Simulation summary

[DFT-r2SCAN] Zn₂O(CN₂) [P-4m2, no. 115]: average volume per atom = 12.4 A^3/atom